First-principles data

tetragonal (P42/nmc) HfO2 with Mg on 3.12% of the cation sites and Mo on 3.12% of the cation sites, stress-free, one quasi-random Hf30MgMoO64 cell / r2SCAN+rVV10 (remark: the cell is held, and may deform if free) / Z*(Mg), mean 2.32 e / Z*(Hf), mean 5.27 e / Z*(Mo), mean 5.76 e / Z*(O), mean -2.60 e